Al(CH$_{3}$)$_{3}$* → Al(CH$_{3}$)$_{2}$* + CH$_{3}$* on RuAl(100) with Al termination and a PF$_{3}$ precoverage of 1.9 per nm², cell cross-section 1.07 nm^2 / rev-vdW-DF2 (remark: this method missed its lab check on clean surfaces' barriers) / reverse reaction barrier with respect to separately adsorbed products: 0.38 eV / apparent activation energy relative to the gas-phase reactant: -1.00 eV / TS energy shift, covered minus clean surface, gas-referenced: -0.45 eV
clean InN(0001)-2×2 with In adatoms, neutral S atom on N's site, 1.30 nm² cell / RPBE//r2SCAN+rVV10 (remark: r2SCAN+rVV10 missed its lab check; the polar slab has an unscreened field) / segregation energy, 6th atomic layer → 2nd atomic layer (negative = favourable): -1.04 eV / ΔE$_{seg}$ (L6 → L4), <0 favourable: -0.23 eV
initially bare α-Al2O3(1-102), after adsorbing 4.1 HBr per nm², 1.22 nm² cell / r2SCAN+rVV10 (remark: from a provisional projection) / average O-Al back-bond ICOHP before surface modification (bonds that stay intact, surface O that receives 1 added H): -5.51 eV / back-bond strength as mean ICOHP after modification, intact O–Al bonds of surface O bonded to 1 added H: -4.11 eV
InP, pair made of a substitutional Cd impurity at the In site and an interstitial H atom (Cd$_{In}$–H$_{i}$), charge 0, atom: P with 1 Cd at 2.48 Å and 3 In at 2.54 to 2.55 Å, 2.5 Å from the defect / r2SCAN meta-GGA / net Bader charge on P in the ground state: -0.82 e / change in P Bader charge relative to the perfect crystal: 0.00 e
(101) surface of α-cristobalite SiO$_{2}$ with 4.9 Q³ silanols/nm², band of the O-H stretch of weakly hydrogen-bonded OH bonded to Si (the lower in wavenumber of 2 such; one mode per cell) at the reacting site before the step O-H* + HfCp(NMe2)3 → O-Hf(NMe2)3* + CpH, supercell cross-section 1.6 nm² / r2SCAN+rVV10 / average bond length for the stretching mode: 0.968 Å / Cartesian interatomic force constant along the bond: 47.1 eV/Å² / d(H···O): 2.30 Å
amorphous In-Ga-Zn oxide (In:Ga:Zn = 4:1:1), In atom (bonded to 6 O at 2.07 to 2.51 Å), defect-free, quenched sample 7 / r2SCAN meta-GGA (remark: such values missed their lab check, which had only other elements; a learned potential made the glass; the sign means little, as η is near 1) / QCC C_Q for In-115: 93 MHz / η (EFG): 0.95
Nb_Zn-doped MgZnO$_{2}$ (Pmc21) at 6.25% site fraction, 1.3×10²¹ Nb/cm³, ordered-alloy model without spin-orbit coupling, periodic arrangement of neutral dopant atoms, undoped bulk r2SCAN cell dimensions / HSE06 on r2SCAN geometries (remark: this method missed its lab check) / optical (conductivity) effective mass of electrons in the a direction (undoped host, RBA, same carrier density): 0.480 m_0 / b-axis optical effective mass of the pure host with the Fermi level rigidly shifted to give the same electron density: 0.496 m_0 / conductivity effective mass along c (pristine host, rigid-band model, same electron density): 0.488 m_0
W (Pm$\bar{3}$n), vacancy-mediated migration of Cr, occupying the W lattice site, associated with a missing W atom / r2SCAN meta-GGA (remark: not checked against measurements) / migration energy along [100]: 2.86 eV / upper-bound activation energy for migration in three dimensions: 2.91 eV / energy of the highest solute–vacancy exchange transition state above the lowest-energy solute–vacancy pair: 2.57 eV / binding energy of the solute–vacancy pair (positive values mean binding): 0.01 eV
splitting of surface-bound SiH$_{2}$Cl$_{2}$ into surface-bound SiHCl$_{2}$ and H on the Co/Si-terminated (100) face of CoSi already carrying 3.4 CO adsorbates per square nanometer, cell cross-section 1.17 nm^2 / rev-vdW-DF2 (remark: not checked against measurements) / reaction energy relative to isolated adsorbed species, without coadsorbate interactions: 0.08 eV
non-crystalline In–Ga–Zn oxide with [In]:[Ga]:[Zn] = 3:1:2, O atom (neighbours Ga at 1.99 Å (which has 5 O), Ga at 2.02 Å (5 O), Zn at 2.12 Å (4 O), In at 2.25 Å (6 O)), quenched sample no. 7, free of defects, convolved with a 1 eV broadening function, energies calibrated on the observed peak of ZnO / r2SCAN with half a core hole (remark: not checked against measurements; a learned potential made the glass) / absolute height of the 1st of 4 peaks in the oxygen K-edge absorption spectrum: 1.08 Mb / σ$_{peak}$ (O K-edge, 2nd of 4 peaks): 1.05 Mb / O K-edge XANES peak cross-section (peak 3 of 4): 0.88 Mb / σ$_{abs}$ at the 4th of 4 O K-edge maxima: 0.56 Mb
Si-Si scission by OH⁻(aq) (Si model cluster: SiH(SiH$_{3}$)$_{2}$-SiH$_{3}$), etchant 1 mol dm⁻³, 1 additional explicit solvent water, associative mechanism / ωB97M-V/SMD//B3LYP-D4 (remark: this method missed its lab check; with so few waters the separated reactants lie too high, so the etchant seems too reactive) / free energy of the pre-reaction complex with respect to the isolated reactants at 25 °C: 27.5 kJ/mol / Gibbs free energy of the first transition state (Si-O bond formation) relative to the separated reactants at 25 °C: 32.1 kJ/mol / ΔG(INT1, adduct) at 25 °C relative to separated reactants: 7.1 kJ/mol / free energy of the Si–Si cleavage transition state TS2 at 25 °C relative to the reactants at infinite separation: 24.4 kJ/mol / second-intermediate free energy referenced to the free reactants (bond broken, entering group bonded to the centre, 25 °C): 15.5 kJ/mol / free energy of the third activated complex (H transfer) relative to the sum of the individual reactant free energies at 25 °C: 19.1 kJ/mol
CH$_{2}$C(CH$_{2}$)N* → CH$_{2}$C(CH)N* + H* on η2-CuAl(001) (Al/Cu-terminated, axis convention b < c < a) / r2SCAN+rVV10//rev-vdW-DF2 (remark: the same calculation in rev-vdW-DF2 missed its lab check) / reaction barrier measured from the adsorbed reactant: 2.19 eV
Si(100)-(2×1) slab with one OH at the same end of every dimer in a row and one H at the opposite end, surface Si atom (bonded to O and 2 Si, and to O of the adsorbate; 1.4 Å below the adsorbate-free surface's top heavy atom) beside reacted SOCl2 (split into Cl2S (with no bond to the surface) and O (on Si)), adsorbate coverage of 0.85 per nm² / HSE06 ΔSCF on r2SCAN+rVV10 geometries (remark: its lab check passed, but had no case like this; the surface is metastable, as it has a lower form; other products may be lower) / BE(Si 2p3/2) relative to E$_{vac}$ of the surface prior to adsorption (single-line experimental calibration): 105.34 eV / silicon 2p3/2 core-electron binding energy shift (ΔCEBE) from the same level in the substrate: 1.66 eV
fluorinated (111) face of bixbyite-structured In$_{2}$O$_{3}$ carrying 3.4 bridging fluorine atoms per square nanometer, surface F atom (bonded to Si of the adsorbate; 0.3 Å above the adsorbate-free surface's top heavy atom) beside reacted SiMe3Cl (split into C3H9FSi (with F from the slab, with no bond to the surface) and Cl (on In)), adsorbate coverage of 0.56 per nm² / r2SCAN on r2SCAN+rVV10 geometries (remark: other products may be lower) / F Bader charge (ground state): -0.88 e / Bader charge on F in the core-hole state, including the charge of the hole: -0.07 e
the gas-phase ligand exchange IrCl(CO)3 + SiH(CH3)3 → IrH(CO)3 + SiCl(CH3)3 / PW6B95-D3(BJ)//ωB97X-D3(BJ) (remark: not checked against measurements) / enthalpy of the singlet transition state for step 1 of 2 relative to the separated reactants at 298 K: 26.7 kJ/mol
amorphous In-Ga-Zn oxide (In:Ga:Zn = 2:1:1), O atom (bonded to 3 In and 1 Ga; 3.52 Å from the defect) at interstitial H (charge +1; as a hydroxyl; nearest metals Ga at 2.4 Å, Ga at 2.6 Å, Ga at 2.8 Å, In at 3.1 Å and Zn at 3.1 Å) / r2SCAN meta-GGA (remark: not checked against measurements; a learned potential made the glass; without the cell's charged background, about 0.2 eV higher per unit of positive charge; with the core hole its sign may differ) / initial-state chemical shift of the O 1s binding energy from its mean in the defect-free film: 0.23 eV / O 1s BE shift (initial state only, same atom, defective minus pristine): 0.05 eV
bare Cu2O(111), surface O atom (bonded to 2 Cu, and to C of the adsorbate; 0.1 Å above the adsorbate-free surface's top heavy atom) beside intact adsorbed Mo(CO)6, coverage 0.81 per nm² / r2SCAN ΔSCF on r2SCAN+rVV10 geometries (remark: its lab check passed, but had no case like this; another termination may be more stable; the surface is metastable, as it has a lower form; partly dissociated, with a bond stretched by over 18%; includes a rearrangement of the slab; a bond of the surface opens; less sure, as electrons probably drifted into a level that the hole pulls down) / BE(O 1s) relative to E$_{vac}$ of the surface prior to adsorption (single-line experimental calibration): 536.92 eV / oxygen 1s core-electron binding energy shift (ΔCEBE) from the same level in the substrate: 1.19 eV / ΔBE_final(O 1s) vs. substrate peak: 0.70 eV
4H-SiC, pair made of a substitutional F impurity at the C site and a substitutional Ge impurity at the Si site (FC–GeSi), 4H polytype, charge 0, spin 1/2, on the hexagonal site of Si and the quasi-cubic site of C, about C1 symmetry, nucleus: Ge with 3 C at 1.95 to 2.06 Å, part of the defect, 3.53 Å from the atom with the most spin / HSE06 hybrid DFT (remark: rough, as it's sensitive to the k-mesh; the isotropic part lacks core polarization) / isotropic component of the germanium-73 hyperfine tensor: -2.93 MHz / anisotropic ⁷³Ge hyperfine coupling constant b (A∥ = a + 2b): -0.32 MHz
a regular As-As bond near the interface of Al2O3 on As-terminated GaAs(001), 1.0 Å into the GaAs from interface 1, the upper As-terminated (001) face of GaAs against Al2O3, total charge +1, reaction: among the atoms of As-H-As, a step that breaks As-As and As-H and forms As-As and As-H / HSE06 hybrid DFT (remark: one path at one site in one model; not checked against measurements) / reaction energy: -0.31 eV
gaseous RhH(CO)2, name: dicarbonylhydridorhodium / binary-encounter-Bethe (BEB) theory on G0W0 levels//ωB97X-D3(BJ) (remark: not checked against measurements) / maximum total electron ionization cross section σ$_{max}$: 13.4 Å² / electron energy at which the ionization cross section peaks: 82 eV
the gas-phase protolysis TaH3Cp2 + CH3CH2OH → TaH2(CH3CH2O)Cp2 + H2 / PW6B95-D3(BJ)//ωB97X-D3(BJ) (remark: the same calculation in ωB97M-V missed its lab check on transition metals' reaction enthalpies) / reaction enthalpy ΔH$_{r}$ (298 K): -22.9 kJ/mol
wurtzite GaN (P63mc), Mn on Ga's site next to Sn on Ga's site, net spin 4 μB at charge +1 and 5 μB at charge 0 / DD-r2SCAN / trap level E$_{t}$ − E$_{v}$ (+/0): 1.37 eV / trap depth E$_{c}$ − E$_{t}$ (+/0): 2.32 eV
SiMe3Cl adsorbed on GaAs(100)-(2×2), ending in As dimers with one H each, coverage 0.78 per nm², intact / ωB97M-V//r2SCAN+rVV10 (remark: not checked against measurements) / binding energy to the surface (negative if bound): -0.56 eV
amorphous In-Ga-O with In:Ga = 3:1, O atom (bonded to 2 In and 2 Ga at 1.94 to 2.37 Å), quenched structure 8, no defects / r2SCAN meta-GGA (remark: such values missed their lab check; a learned potential made the glass) / ¹⁷O QCC (C_Q): -3.34 MHz / η (EFG): 0.52